Computed values

* amorphous InGaZnO4 (cooled at 270 K/ps), O atom (bonded to 2 In and 1 Zn; 3.05 Å from the defect) at interstitial H (charge +1; as a hydroxyl; nearest metals Zn at 2.5 Å, In at 2.8 Å, In at 2.8 Å, Ga at 3.0 Å and In at 3.1 Å): r2SCAN meta-GGA (remark: not checked against measurements; a learned potential made the glass; without the cell's charged background, about 0.2 eV higher per unit of positive charge; with the core hole its sign may differ) initial-state O 1s binding energy relative to the average for oxygen in the defect-free film -0.34 eV, initial-state O 1s core-level binding energy shift relative to the same atom in the defect-free structure 0.16 eV